First-principles data

Compound & Symmetry & Theory & Density of electronic states g(E) within roughly 0.4 eV on either side of the Fermi level [states/eV per atom] \\
\hline
ReMo3S8 & P-6m2 & rSCAN & 0.241 \\